First-principles data

Q: What does DFT-r2SCAN give for Zr$_3$ZnC$_2$ (P6$_3$/mmc)?
A: The shortest Zr–C bond length is 2.26 Å and the shortest Zr–Zn bond length is 3.01 Å.

Q: What does DFT-r2SCAN give for trivanadium tetrasulfide (V$_3$S$_4$) (P6$_3$/m)?
A: The optical reflectivity R at 450 nm is 31 %, the optical reflectivity R at 550 nm is 31 %, the optical reflectivity R at 633 nm is 32 % and the optical reflectivity R at 650 nm is 33 %.

Task: estimate the r2SCAN+rVV10 result for K$_2$Sc$_2$NpS$_6$ (C2/m).
Answer: shortest Sc–S bond length 2.60 Å, shortest Np–S bond length 2.68 Å and shortest K–S bond length 3.13 Å

Q: What does DFT-r2SCAN give for NdMgNi$_4$H$_7$ (F-43m)?
A: The elastic stiffness constant C$_{11}$ is 162 GPa, the elastic stiffness constant C$_{12}$ is 94.1 GPa and the elastic stiffness constant C$_{44}$ is 34.2 GPa.

Task: estimate the r2SCAN+rVV10 result for C$_{13}$H$_{16}$AgBrN$_2$ (P-1).
Answer: elastic stiffness constant C$_{45}$ -3.7 GPa, elastic stiffness constant C$_{46}$ 1.4 GPa and elastic stiffness constant C$_{56}$ -2.0 GPa

Q: What does r2SCAN+rVV10 give for C$_{12}$H$_{12}$BiCl$_3$N$_2$ (P-1)?
A: The elastic stiffness constant C$_{44}$ is 1.5 GPa, the elastic stiffness constant C$_{55}$ is 2.4 GPa, the elastic stiffness constant C$_{66}$ is 30.8 GPa, the elastic stiffness constant C$_{14}$ is 0.3 GPa, the elastic stiffness constant C$_{15}$ is 0.7 GPa and the elastic stiffness constant C$_{16}$ is 31.8 GPa.

Task: estimate the DFT-HSE06 result for Li2WSiN4 (I-4).
Answer: calculated electronic band gap 3.8 eV

Task: estimate the DFT-HSE06 result for Ag$_2$MnO$_2$(PO$_4$) (C2/m).
Answer: DOS effective mass m*$_{DOS}$ (holes) 4.7 m_0 and effective density of states for holes at T = 300 K 2.5e+20 cm⁻³

Q: What does r2SCAN+rVV10 give for HgIn2I8 (C2/m)?
A: The average volume per atom is 42 A^3/atom.

Task: estimate the DFT-r2SCAN result for Ti4Nb4Mo (I4/mmm).
Answer: density of states at the Fermi level 1.43 per eV per atom

Q: What does DFT-r2SCAN give for orthorhombic ErRh₃Si₂ (Imma)?
A: The elastic shear modulus is 103 GPa, the Young's modulus E is 262 GPa, the Poisson ratio is 0.27, the density is 9.47 g cm⁻³, the bulk modulus of elasticity is 187 GPa and the A$_U$ is 0.16.

Q: What does DFT-r2SCAN give for ScW4Mo5 (P4/mmm)?
A: The average volume per atom is 16 A^3/atom.

Task: estimate the DFT-r2SCAN result for La$_2$WN$_3$ (Immm).
Answer: ε$_2$^inter(3 eV) 6.7 and ε$_2$^inter(5 eV) 6.9

Q: What does DFT-r2SCAN give for Ti6O (P-31c)?
A: The real part ε$_1$ of the complex permittivity for 633 nm light is 3.9 and the imaginary permittivity ε″ at 633 nm is 26.

Task: estimate the r2SCAN+U+rVV10 result for MnThI$_6$ (P-31m).
Answer: magnetization M 0.0 Bohr magnetons per atom

Q: What does r2SCAN+U give for K$_{17}$Fe$_5$O$_{16}$ (Cm)?
A: The magnetisation μ$_{0M}$ is 0.083 T.